Relaxed structures from a DFT study of O on As's site at the antiphase boundary on (110) in GaAs (F-43m); after sliding sideways from the ideal structure

They can include metastable forms, forms that only their symmetry keeps from distorting, and reference structures, such as a clean host or a free molecule. Many lattices were held, and may come from another functional. Learned potentials proposed many of the starting structures, and made any amorphous part.

A periodic cell with the fault and a point defect at one site (107 As, 108 Ga and 1 O atoms, charge +1), relaxed in r2SCAN:
216
Lattice="0 11.3437 0 -12.0318 0 0 0 0 36.1827" pbc="T T T"
As -3.98 4.457 0.949
O -0.39 4.686 0.945
As -8.023 10.076 0.949
As -4.012 10.114 0.95
As -0.002 10.069 0.948
Ga -9.655 2.753 0.963
Ga -5.94 2.967 0.962
Ga -1.825 3.27 0.956
As -7.947 4.442 0.95
Ga -10.024 8.652 0.962
Ga -6.012 8.676 0.962
Ga -2.035 8.681 0.962
Ga -0.119 5.698 2.666
Ga -7.979 0.132 2.948
Ga -3.954 0.223 2.91
Ga -0.017 0.156 2.922
As -1.933 1.688 2.905
As -10.112 7.154 2.897
As -2.027 7.232 2.938
As -10.018 1.552 3.01
As -5.995 1.582 2.981
Ga -8.043 5.839 2.97
Ga -4.047 5.849 2.955
As -6.042 7.266 2.975
As -0.013 4.421 4.804
As -4.008 4.432 4.945
Ga -10.075 8.635 4.921
As -8.054 10.067 4.931
As -3.978 10.13 4.905
As -0.005 10.107 4.929
Ga -10.025 3.045 4.982
Ga -6.008 3.021 4.984
Ga -2.003 3.012 4.974
As -8.013 4.432 4.954
Ga -6.002 8.722 4.96
Ga -1.993 8.679 4.955
As -10.037 1.502 6.926
As -6.023 1.483 6.926
As -2.011 1.494 6.93
Ga -0.006 5.705 6.949
As -10.032 7.162 6.915
As -6.009 7.194 6.925
As -2.01 7.169 6.919
Ga -8.041 0.032 7.03
Ga -4.01 0.032 7.032
Ga -0.005 0.039 7.042
Ga -8.012 5.731 7.047
Ga -4.018 5.718 7.044
Ga -8.016 4.219 8.934
Ga -4.019 4.213 8.933
Ga -0.005 4.207 8.876
Ga -8.03 9.883 8.93
Ga -4.012 9.883 8.93
Ga -0.003 9.883 8.934
As -6.021 2.748 9.029
As -10.027 2.764 9.026
As -2.009 2.759 9.027
As -10.034 8.424 9.022
As -6.019 8.435 9.038
As -2.006 8.425 9.027
Ga -10.031 1.24 11.005
Ga -6.02 1.233 11.008
Ga -2.008 1.238 11.007
As -8.024 5.496 11.031
As -4.016 5.495 11.029
As -0.004 5.492 10.987
Ga -10.032 6.904 10.999
Ga -6.02 6.908 11.011
Ga -2.009 6.904 11.001
As -8.028 11.168 11.025
As -4.011 11.169 11.024
As -0.003 11.17 11.026
As -10.031 2.677 13.004
As -6.02 2.673 13.007
As -2.009 2.677 13.004
Ga -8.024 4.092 13.038
Ga -4.015 4.092 13.037
Ga -0.004 4.095 13.013
As -10.032 8.344 13
As -6.019 8.349 13.007
As -2.008 8.344 13.001
Ga -8.028 9.764 13.034
Ga -4.012 9.764 13.033
Ga -0.003 9.764 13.034
Ga -10.032 1.256 15.024
Ga -6.02 1.253 15.025
Ga -2.007 1.256 15.024
As -8.024 5.51 15.035
As -4.014 5.51 15.035
As -0.004 5.508 15.021
Ga -10.031 6.926 15.022
Ga -6.019 6.928 15.026
Ga -2.008 6.926 15.022
As -8.027 11.181 15.033
As -4.012 11.181 15.033
As -0.004 11.18 15.034
As -10.03 2.673 17.036
As -6.019 2.671 17.037
As -2.008 2.673 17.037
Ga -8.024 4.091 17.039
Ga -4.014 4.091 17.038
Ga -0.003 4.092 17.032
As -10.03 8.343 17.036
As -6.019 8.346 17.038
As -2.008 8.343 17.036
Ga -8.026 9.763 17.038
Ga -4.012 9.763 17.038
Ga -0.003 9.762 17.038
As -8.023 5.509 19.04
As -4.013 5.509 19.04
As -0.003 5.507 19.04
As -8.025 11.181 19.04
As -4.012 11.181 19.04
As -0.003 11.18 19.04
Ga -10.03 1.255 19.053
Ga -6.019 1.254 19.052
Ga -2.007 1.255 19.052
Ga -10.03 6.925 19.052
Ga -6.018 6.927 19.052
Ga -2.007 6.925 19.052
Ga -8.023 4.092 21.041
Ga -4.013 4.092 21.041
Ga -0.002 4.093 21.047
Ga -8.024 9.763 21.041
Ga -4.011 9.763 21.041
Ga -0.002 9.763 21.041
As -10.029 2.675 21.07
As -6.018 2.673 21.069
As -2.007 2.675 21.07
As -10.029 8.344 21.07
As -6.018 8.347 21.068
As -2.007 8.345 21.07
As -8.022 5.496 23.047
As -4.013 5.496 23.047
As -8.024 11.166 23.049
As -4.011 11.166 23.049
As -0.002 11.166 23.048
Ga -10.029 1.235 23.072
Ga -6.018 1.232 23.071
Ga -2.006 1.235 23.071
As -0.002 5.494 23.061
Ga -10.029 6.906 23.074
Ga -6.017 6.908 23.07
Ga -2.006 6.906 23.073
As -10.028 2.758 25.046
As -6.018 2.754 25.043
As -2.007 2.758 25.045
As -6.017 8.431 25.044
As -2.005 8.426 25.048
Ga -8.022 4.212 25.144
Ga -4.013 4.212 25.144
As -10.029 8.425 25.05
Ga -8.025 9.884 25.148
Ga -4.01 9.884 25.148
Ga -0.001 9.884 25.147
Ga -0.002 4.211 25.165
Ga -8.027 0.043 27.041
Ga -4.009 0.043 27.041
Ga -0.001 0.046 27.038
Ga -8.02 5.713 27.037
Ga -4.015 5.712 27.039
As -6.018 1.496 27.149
Ga -0.002 5.707 27.075
As -6.018 7.172 27.148
As -10.029 1.504 27.153
As -2.005 1.503 27.151
As -10.028 7.165 27.157
As -2.008 7.165 27.154
Ga -10.028 3.026 29.12
Ga -6.02 3.011 29.116
Ga -2.006 3.022 29.119
As -8.018 4.434 29.144
As -4.016 4.427 29.143
Ga -10.033 8.687 29.12
Ga -6.016 8.695 29.111
Ga -2.003 8.687 29.116
As -8.029 10.099 29.145
As -4.008 10.099 29.144
As -0.001 10.101 29.141
As -0.003 4.434 29.2
Ga -4.007 0.151 31.148
Ga -0.003 0.156 31.141
As -10.035 1.581 31.125
As -6.023 1.558 31.122
As -2.007 1.574 31.119
Ga -8.014 5.847 31.138
Ga -4.013 5.833 31.14
As -10.032 7.245 31.136
As -2.005 7.248 31.13
As -6.007 7.268 31.124
Ga -8.04 0.146 31.153
Ga -0.003 5.833 31.227
Ga -10.025 3.024 33.115
Ga -6.006 2.997 33.111
Ga -1.998 2.992 33.121
As -8.012 4.415 33.13
As -4.007 4.414 33.139
Ga -6.003 8.693 33.135
Ga -1.993 8.655 33.139
Ga -10.073 8.611 33.174
As -8.051 10.048 33.153
As -3.98 10.11 33.177
As -0.003 10.088 33.155
As -0.011 4.412 33.279
Ga -7.978 0.131 35.131
As -10.016 1.554 35.099
As -5.994 1.582 35.127
Ga -8.042 5.836 35.111
Ga -4.048 5.847 35.124
As -6.043 7.265 35.135
Ga -3.955 0.219 35.168
Ga -0.015 0.155 35.155
As -1.933 1.685 35.196
As -10.11 7.154 35.211
As -2.03 7.235 35.17
Ga -0.12 5.705 35.412

A periodic cell with the fault and a point defect at one site (107 As, 108 Ga and 1 O atoms, charge +1), relaxed in r2SCAN:
216
Lattice="0 11.3437 0 -12.0318 0 0 0 0 36.1827" pbc="T T T"
O -0.001 4.135 0.575
Ga -10.3 3.117 0.843
Ga -1.734 3.117 0.843
Ga -6.016 2.993 0.948
As -8.114 4.4 0.935
As -3.919 4.4 0.936
Ga -10.047 8.666 0.936
Ga -1.986 8.666 0.936
As -8.035 10.081 0.944
As -3.997 10.081 0.944
As 0 10.097 0.947
Ga -6.016 8.671 0.953
Ga -8.063 0.232 2.884
Ga -3.969 0.232 2.884
Ga 0 0.178 2.946
As -10.098 1.68 2.893
As -1.935 1.68 2.893
Ga -8.009 5.807 2.935
Ga -4.023 5.807 2.936
As -6.016 1.598 2.96
As -9.982 7.285 2.981
As -6.016 7.252 2.962
As -2.05 7.285 2.981
Ga 0 6.074 3.293
Ga -6.016 8.748 4.934
As -8.031 10.175 4.909
As -4.001 10.175 4.909
Ga -9.995 3.018 4.961
Ga -6.016 3.023 4.975
Ga -2.037 3.018 4.961
As -8.013 4.446 4.956
As -4.02 4.446 4.956
As 0 4.393 4.987
Ga -10.015 8.743 5.003
Ga -2.017 8.743 5.003
As 0 10.13 4.95
As -10.025 1.513 6.934
As -6.016 1.516 6.944
As -2.007 1.513 6.934
As -10.017 7.2 6.946
As -6.016 7.226 6.916
As -2.015 7.2 6.946
Ga -8.018 0.058 7.047
Ga -4.013 0.058 7.047
Ga 0 0.063 7.058
Ga -8.006 5.746 7.05
Ga -4.026 5.746 7.051
Ga 0 5.761 7.069
Ga -8.012 4.241 8.943
Ga -4.019 4.241 8.943
Ga 0 4.224 8.948
Ga -8.019 9.903 8.943
Ga -4.012 9.903 8.943
As -10.02 2.782 9.033
As -6.016 2.775 9.046
As -2.011 2.783 9.033
As -6.016 8.448 9.043
Ga 0 9.906 8.95
As -10.026 8.451 9.054
As -2.006 8.451 9.054
Ga -10.025 1.257 11.015
Ga -6.016 1.253 11.021
Ga -2.006 1.257 11.015
As -8.02 5.512 11.042
As -4.011 5.512 11.042
As 0 5.514 11.037
Ga -10.025 6.922 11.023
Ga -6.016 6.922 11.018
Ga -2.007 6.922 11.023
As -8.022 11.187 11.036
As -4.01 11.187 11.036
As 0 11.19 11.04
As -10.025 2.688 13.016
As -6.016 2.686 13.02
As -2.006 2.688 13.016
Ga -8.02 4.104 13.048
Ga -4.011 4.104 13.048
Ga 0 4.102 13.045
As -10.027 8.36 13.018
As -6.016 8.361 13.014
As -2.004 8.36 13.018
Ga -8.022 9.778 13.043
Ga -4.01 9.778 13.043
Ga 0 9.779 13.046
Ga -10.026 1.261 15.033
Ga -6.016 1.261 15.035
Ga -2.005 1.261 15.033
As -8.021 5.518 15.044
As -4.011 5.518 15.044
As 0 5.517 15.042
Ga -10.026 6.934 15.035
Ga -6.016 6.936 15.032
Ga -2.005 6.934 15.035
As -8.021 11.188 15.043
As -4.01 11.188 15.044
As 0 11.189 15.045
As -10.026 2.676 17.044
As -6.016 2.675 17.046
As -2.005 2.676 17.044
Ga -8.021 4.094 17.045
Ga -4.011 4.094 17.045
Ga 0 4.093 17.045
As -10.027 8.347 17.046
As -6.016 8.347 17.044
As -2.005 8.347 17.046
Ga -8.021 9.765 17.045
Ga -4.01 9.764 17.045
Ga 0 9.764 17.046
As -8.021 5.507 19.046
As -4.011 5.507 19.046
As 0 5.507 19.047
As -8.021 11.179 19.046
As -4.01 11.179 19.046
As 0 11.179 19.045
Ga -10.027 1.253 19.056
Ga -6.016 1.252 19.058
Ga -2.005 1.253 19.056
Ga -10.026 6.923 19.059
Ga -6.016 6.924 19.057
Ga -2.005 6.923 19.059
Ga -8.021 4.085 21.044
Ga -4.011 4.085 21.044
Ga 0 4.085 21.047
Ga -8.021 9.756 21.044
Ga -4.01 9.756 21.044
Ga 0 9.756 21.043
As -10.026 2.668 21.071
As -6.016 2.667 21.073
As -2.005 2.668 21.071
As -10.026 8.339 21.074
As -6.016 8.34 21.071
As -2.005 8.339 21.074
As -8.02 5.485 23.049
As -4.011 5.485 23.049
As 0 11.155 23.048
Ga -10.027 1.222 23.068
Ga -6.016 1.221 23.072
Ga -2.005 1.222 23.068
As 0 5.485 23.055
Ga -10.026 6.895 23.073
Ga -6.016 6.896 23.07
Ga -2.005 6.895 23.073
As -8.022 11.155 23.05
As -4.01 11.155 23.05
As -10.026 2.741 25.038
As -6.016 2.739 25.043
As -2.005 2.741 25.038
As -10.027 8.41 25.048
As -6.016 8.413 25.043
As -2.005 8.41 25.048
Ga -8.021 4.195 25.143
Ga -4.011 4.195 25.143
Ga -8.022 9.866 25.146
Ga -4.009 9.866 25.146
Ga 0 9.866 25.144
Ga 0 4.194 25.151
Ga -8.023 0.023 27.038
Ga -4.009 0.023 27.038
Ga 0 0.025 27.032
Ga -8.019 5.689 27.037
Ga -4.013 5.689 27.037
As -10.027 1.481 27.14
As -6.016 1.475 27.145
As -2.005 1.481 27.14
Ga 0 5.689 27.051
As -10.025 7.144 27.15
As -6.016 7.146 27.142
As -2.006 7.144 27.15
Ga -10.024 2.998 29.103
Ga -6.016 2.98 29.118
Ga -2.007 2.998 29.103
As -8.015 4.403 29.141
As -4.017 4.403 29.141
Ga -10.027 8.665 29.113
Ga -6.016 8.664 29.106
Ga -2.005 8.665 29.113
As -8.021 10.072 29.136
As -4.011 10.072 29.136
As 0 10.073 29.128
As 0 4.405 29.16
Ga -8.03 0.11 31.148
Ga -4.002 0.109 31.148
Ga 0 0.123 31.128
As -10.024 1.537 31.093
As -6.016 1.527 31.126
As -2.008 1.537 31.093
Ga -8.014 5.81 31.138
Ga -4.018 5.809 31.138
As -10.023 7.219 31.122
As -6.016 7.24 31.121
As -2.008 7.219 31.122
Ga 0 5.816 31.163
Ga -10.022 2.963 33.083
Ga -6.016 2.98 33.109
Ga -2.01 2.963 33.083
As -8.022 4.394 33.138
As -4.009 4.394 33.138
Ga -6.016 8.666 33.133
As 0 10.036 33.132
As 0 4.359 33.157
Ga -10.06 8.584 33.162
Ga -1.972 8.584 33.162
As -8.056 10.045 33.171
As -3.976 10.045 33.172
Ga 0 0.132 35.098
Ga -8.033 0.167 35.144
Ga -3.999 0.166 35.144
As -10.061 1.585 35.113
As -6.016 1.571 35.13
As -1.971 1.585 35.113
Ga -8.016 5.82 35.136
Ga -4.016 5.82 35.136
As -6.016 7.242 35.137
As -10.089 7.128 35.203
As -1.943 7.127 35.204
Ga 0 5.539 35.307

A periodic cell with the fault and a point defect at one site (107 As, 108 Ga and 1 O atoms, charge +1), relaxed in r2SCAN:
216
Lattice="0 11.3437 0 -12.0318 0 0 0 0 36.1827" pbc="T T T"
Ga -10.024 2.998 0.97
Ga -6.013 2.998 0.966
Ga -2.003 2.998 0.966
As -12.03 4.416 0.957
As -8.019 4.415 0.956
As -4.008 4.417 0.956
Ga -10.024 8.671 0.966
Ga -6.015 8.67 0.966
Ga -2.002 8.67 0.966
As -12.029 10.089 0.957
As -8.019 10.089 0.956
As -4.008 10.086 0.955
Ga -12.029 0.162 2.957
Ga -8.02 0.162 2.957
Ga -4.009 0.16 2.954
As -10.024 1.58 2.994
As -6.013 1.578 2.984
As -2.004 1.578 2.984
Ga -12.028 5.833 2.956
Ga -8.02 5.833 2.955
Ga -4.008 5.835 2.955
As -10.024 7.252 2.985
As -6.015 7.251 2.985
As -2.002 7.252 2.985
Ga -10.024 3.019 5
Ga -6.012 3.019 4.983
Ga -2.004 3.02 4.982
As -12.029 4.429 4.964
As -8.019 4.428 4.963
As -4.008 4.432 4.961
Ga -10.025 8.692 4.985
Ga -6.016 8.691 4.986
Ga -2 8.692 4.986
As -12.028 10.106 4.968
As -8.02 10.105 4.966
As -4.009 10.1 4.962
As -10.024 1.504 6.992
As -6.011 1.5 6.958
As -2.005 1.499 6.957
As -10.025 7.167 6.958
As -6.017 7.168 6.96
As -2 7.17 6.96
Ga -12.029 0.047 7.066
Ga -8.018 0.047 7.063
Ga -4.008 0.041 7.056
Ga -12.029 5.71 7.06
Ga -8.021 5.71 7.058
Ga -4.007 5.716 7.058
Ga -4.009 9.88 8.947
Ga -12.029 4.207 8.955
Ga -8.02 4.21 8.954
Ga -4.006 4.219 8.953
Ga -12.025 9.886 8.956
Ga -8.021 9.887 8.952
As -10.023 2.76 9.111
As -6.011 2.758 9.063
As -2.007 2.751 9.064
As -10.023 8.428 9.061
As -6.016 8.43 9.063
As -1.998 8.43 9.065
Ga -6.013 1.234 11.023
Ga -2.012 1.219 11.02
Ga -10.021 6.912 11.025
Ga -6.018 6.916 11.032
Ga -1.986 6.92 11.037
Ga -10.023 1.238 11.108
As -12.021 5.492 11.06
As -8.018 5.5 11.054
As -4.002 5.515 11.056
As -4.02 11.149 11.057
As -12.024 11.173 11.067
As -8.021 11.17 11.062
As -6.018 2.674 13.025
As -2.013 2.672 13.015
Ga -8.027 4.098 13.046
Ga -4.018 4.091 13.035
Ga 0 4.063 13.039
As -10.022 8.346 13.042
As -1.974 8.386 13.039
As -6.047 8.323 13.065
Ga -4.024 9.739 13.058
Ga -11.983 9.825 13.098
Ga -8.033 9.78 13.063
As -10.014 2.675 13.169
Ga -5.976 1.242 15.024
Ga -1.984 1.252 15.01
As -4.031 5.507 15.037
As -0.011 5.538 15.007
Ga -2.048 6.96 15.029
As -3.982 11.168 15.046
As -8.095 5.402 15.111
Ga -10.011 6.934 15.056
Ga -6.072 6.867 15.069
As -7.994 11.199 15.082
As -11.948 11.281 15.123
Ga -9.906 1.382 15.32
O -9.633 2.401 17.043
As -6.046 2.632 17.044
As -2.081 2.647 17.044
Ga -8.202 3.818 17.044
Ga -4.087 4.124 17.044
Ga -0.385 4.346 17.044
As -6.013 8.316 17.044
As -10.024 8.364 17.044
As -2.004 8.354 17.044
Ga -7.989 9.75 17.044
Ga -4.014 9.757 17.044
Ga -0.005 9.78 17.044
Ga -9.905 1.383 18.766
As -8.095 5.402 18.977
Ga -10.011 6.934 19.031
Ga -6.072 6.868 19.02
As -7.994 11.199 19.006
As -3.981 11.168 19.042
As -11.946 11.282 18.965
Ga -5.976 1.242 19.064
Ga -1.984 1.252 19.077
As -4.032 5.507 19.051
As -0.011 5.537 19.081
Ga -2.048 6.959 19.059
As -10.014 2.674 20.919
Ga -8.027 4.097 21.041
Ga 0 4.062 21.048
As -10.023 8.344 21.046
As -6.048 8.322 21.024
As -1.974 8.385 21.049
Ga -4.025 9.738 21.029
Ga -11.983 9.825 20.989
Ga -8.034 9.779 21.025
As -6.019 2.673 21.063
As -2.014 2.672 21.073
Ga -4.019 4.09 21.052
Ga -10.024 1.237 22.979
As -12.021 5.49 23.028
As -8.019 5.497 23.035
As -4.003 5.513 23.031
Ga -1.986 6.917 23.05
As -4.021 11.146 23.03
As -12.025 11.171 23.021
As -8.022 11.168 23.026
Ga -6.014 1.231 23.064
Ga -2.013 1.217 23.066
Ga -10.022 6.909 23.062
Ga -6.019 6.914 23.055
As -2.007 2.748 25.023
As -10.024 2.757 24.977
As -6.012 2.755 25.024
As -10.025 8.425 25.027
As -6.017 8.426 25.024
As -1.999 8.426 25.022
Ga -12.03 4.204 25.132
Ga -8.021 4.207 25.134
Ga -4.007 4.216 25.134
Ga -12.026 9.884 25.13
Ga -8.022 9.884 25.135
Ga -4.01 9.876 25.14
Ga -12.029 0.044 27.021
Ga -8.018 0.044 27.024
Ga -4.008 0.037 27.031
Ga -12.03 5.706 27.028
Ga -8.021 5.707 27.029
Ga -4.008 5.712 27.029
As -10.024 1.5 27.096
As -6.011 1.496 27.13
As -2.005 1.495 27.131
As -10.026 7.164 27.13
As -6.017 7.164 27.128
As -2 7.166 27.127
Ga -10.024 3.016 29.088
Ga -6.012 3.016 29.105
Ga -2.004 3.017 29.105
As -12.029 4.426 29.125
As -8.019 4.425 29.125
As -4.008 4.429 29.126
Ga -10.024 8.689 29.103
Ga -6.016 8.688 29.102
Ga -2 8.689 29.101
As -12.028 10.102 29.119
As -8.02 10.102 29.121
As -4.008 10.097 29.126
Ga -12.028 0.16 31.13
Ga -8.019 0.16 31.131
Ga -4.008 0.158 31.133
As -10.024 1.578 31.095
As -6.013 1.576 31.105
As -2.003 1.576 31.105
Ga -12.028 5.831 31.132
Ga -8.02 5.831 31.132
Ga -4.008 5.833 31.133
As -10.024 7.25 31.104
As -6.015 7.249 31.103
As -2.001 7.249 31.103
Ga -10.024 2.997 33.117
Ga -6.013 2.997 33.121
Ga -2.003 2.997 33.121
As -12.029 4.414 33.132
As -8.019 4.414 33.133
As -4.008 4.415 33.133
Ga -10.024 8.669 33.122
Ga -6.014 8.669 33.121
Ga -2.001 8.669 33.121
As -12.029 10.088 33.132
As -8.019 10.087 33.132
As -4.008 10.085 33.133
Ga -12.029 0.162 35.135
Ga -8.019 0.162 35.135
Ga -4.008 0.161 35.135
As -10.024 1.581 35.136
As -6.013 1.58 35.136
As -2.003 1.58 35.136
Ga -12.029 5.833 35.135
Ga -8.019 5.833 35.135
Ga -4.008 5.834 35.135
As -10.024 7.252 35.136
As -6.014 7.252 35.136
As -2.002 7.252 35.136

A periodic cell with the fault and a point defect at one site (107 As, 108 Ga and 1 O atoms, charge +1), relaxed in r2SCAN:
216
Lattice="0 11.3437 0 -12.0318 0 0 0 0 36.1827" pbc="T T T"
Ga -10.026 3.005 0.967
Ga -6.015 3.005 0.965
Ga -2.005 3.005 0.965
As -8.02 4.421 0.952
As -4.01 4.422 0.956
As 0.001 4.421 0.952
Ga -10.026 8.677 0.964
Ga -6.015 8.677 0.964
Ga -2.004 8.677 0.964
As -8.021 10.094 0.956
As -4.01 10.093 0.953
As 0.001 10.093 0.956
Ga -4.01 0.172 2.95
Ga -8.022 5.846 2.947
Ga 0 5.846 2.947
Ga -8.021 0.173 2.953
Ga 0 0.173 2.953
As -10.026 1.589 2.984
As -6.015 1.589 2.981
As -2.006 1.589 2.981
Ga -4.011 5.847 2.951
As -10.027 7.263 2.98
As -6.016 7.263 2.981
As -2.005 7.263 2.981
Ga -10.027 3.036 4.981
Ga -6.016 3.037 4.976
Ga -2.007 3.037 4.976
As -8.022 4.445 4.951
As -4.011 4.448 4.957
As -0.001 4.445 4.951
Ga -10.027 8.709 4.977
Ga -6.018 8.709 4.979
Ga -2.005 8.709 4.979
As -8.022 10.12 4.962
As -4.011 10.117 4.957
As 0 10.12 4.962
As -10.028 7.188 6.946
Ga -4.012 0.067 7.048
As -10.028 1.522 6.962
As -6.015 1.524 6.951
As -2.009 1.524 6.951
Ga -8.022 5.733 7.043
Ga -0.002 5.733 7.043
As -6.019 7.19 6.952
As -2.005 7.19 6.952
Ga -8.021 0.07 7.056
Ga -0.003 0.07 7.056
Ga -4.012 5.737 7.051
Ga -8.02 4.234 8.933
Ga -0.004 4.234 8.933
Ga -8.022 9.91 8.946
Ga -4.012 9.912 8.938
Ga -0.002 9.91 8.946
Ga -4.012 4.252 8.952
As -10.028 8.457 9.044
As -10.028 2.785 9.068
As -6.012 2.783 9.056
As -2.012 2.783 9.056
As -6.017 8.459 9.051
As -2.008 8.459 9.051
Ga -10.028 1.257 11.039
Ga -6.01 1.258 11.017
Ga -2.015 1.258 11.017
As -8.02 5.539 11.022
As -0.005 5.539 11.022
Ga -10.028 6.946 11.007
Ga -6.026 6.959 11.028
Ga -1.999 6.959 11.028
As -8.021 11.201 11.049
As -0.004 11.201 11.049
As -4.013 5.549 11.056
As -4.013 11.176 11.05
As -10.029 2.734 13.034
As -6.019 2.696 13.019
As -2.007 2.696 13.019
Ga -8.017 4.129 13.003
Ga -4.013 4.111 13.03
Ga -0.008 4.129 13.002
As -10.028 8.401 13.013
As -6.054 8.39 13.054
As -1.971 8.39 13.054
Ga -4.013 9.767 13.053
Ga -12 9.854 13.082
Ga -8.057 9.854 13.082
Ga -6.012 1.27 15.032
Ga -2.013 1.27 15.032
As -12 5.508 15.02
As -8.057 5.508 15.019
As -4.013 5.52 15.038
Ga -6.029 6.924 15.04
Ga -1.996 6.924 15.04
Ga -10.028 6.959 14.991
As -4.013 11.191 15.044
As -11.971 11.309 15.109
As -8.086 11.309 15.109
Ga -10.029 1.553 15.196
O -10.028 2.958 16.643
Ga -11.76 3.974 16.918
Ga -8.296 3.974 16.918
As -6.11 2.689 17.027
As -1.914 2.689 17.027
Ga -4.012 4.098 17.027
As -10.028 8.333 17.038
As -6.033 8.351 17.036
As -1.991 8.352 17.035
Ga -12.011 9.768 17.012
Ga -8.045 9.768 17.012
Ga -4.012 9.761 17.031
Ga -6.003 1.284 19.041
Ga -2.02 1.284 19.041
As -11.959 5.403 18.962
As -8.096 5.403 18.961
As -4.012 5.492 19.027
Ga -6.06 6.857 18.989
Ga -1.963 6.858 18.989
As -7.979 11.151 19.043
As -4.011 11.182 19.024
As -0.044 11.151 19.043
Ga -10.027 6.908 19.052
Ga -10.027 0.994 19.423
Ga -7.997 4.083 21.026
Ga -4.011 4.089 21.041
Ga -0.024 4.083 21.026
As -6.025 8.28 21.024
As -1.996 8.28 21.024
Ga -4.011 9.715 20.999
As -10.026 2.688 21.122
As -6.007 2.658 21.071
As -2.015 2.658 21.072
As -10.027 8.317 21.066
Ga -8.012 9.716 21.069
Ga -0.009 9.716 21.069
As -8.02 5.475 23.032
As -4.01 5.478 23.045
As 0 5.475 23.032
As -4.01 11.112 23.018
Ga -10.026 1.187 23.116
Ga -6.003 1.203 23.069
Ga -2.017 1.203 23.069
Ga -10.026 6.883 23.077
Ga -6.015 6.887 23.067
Ga -2.005 6.887 23.068
As -8.012 11.136 23.052
As -0.008 11.136 23.052
As -10.026 2.739 25.046
As -6.009 2.726 25.03
As -2.01 2.727 25.03
As -10.026 8.405 25.038
As -6.015 8.405 25.034
As -2.005 8.406 25.034
Ga -8.011 4.188 25.138
Ga -4.01 4.19 25.147
Ga -0.008 4.188 25.138
Ga -4.01 9.862 25.142
Ga -8.018 9.857 25.16
Ga -0.001 9.857 25.16
Ga -8.019 0.024 27.045
Ga -4.009 0.023 27.035
Ga 0 0.024 27.045
Ga -8.018 5.691 27.034
Ga -4.009 5.692 27.039
Ga -0.001 5.692 27.034
As -10.025 1.477 27.146
As -6.014 1.478 27.14
As -2.005 1.478 27.14
As -10.025 7.145 27.139
As -6.014 7.147 27.138
As -2.004 7.148 27.138
Ga -10.025 3.007 29.117
Ga -6.014 3.004 29.112
Ga -2.005 3.004 29.112
As -8.019 4.414 29.131
As -4.009 4.415 29.135
As 0.001 4.414 29.131
Ga -10.025 8.673 29.112
Ga -6.014 8.675 29.111
Ga -2.004 8.675 29.111
As -12.03 10.084 29.137
As -8.02 10.084 29.137
As -4.009 10.085 29.13
Ga -12.03 0.151 31.14
Ga -8.019 0.151 31.14
Ga -4.009 0.15 31.136
As -10.025 1.568 31.112
As -6.014 1.567 31.11
As -2.004 1.567 31.11
Ga -12.03 5.824 31.137
Ga -8.019 5.824 31.137
Ga -4.009 5.824 31.139
As -10.025 7.239 31.111
As -6.014 7.24 31.11
As -2.004 7.24 31.11
Ga -10.025 2.994 33.126
Ga -6.014 2.994 33.125
Ga -2.004 2.994 33.125
As -8.019 4.41 33.134
As -4.009 4.41 33.137
As 0.001 4.41 33.134
Ga -10.025 8.666 33.125
Ga -6.014 8.666 33.125
Ga -2.004 8.666 33.125
As -12.03 10.082 33.138
As -8.02 10.082 33.138
As -4.009 10.082 33.135
Ga -8.02 0.164 35.138
Ga -4.009 0.163 35.135
Ga 0.001 0.164 35.138
As -10.025 1.581 35.139
As -6.015 1.581 35.137
As -2.004 1.581 35.137
Ga -8.02 5.835 35.134
Ga -4.01 5.835 35.137
Ga 0.001 5.835 35.134
As -10.025 7.252 35.136
As -6.015 7.252 35.137
As -2.004 7.252 35.137
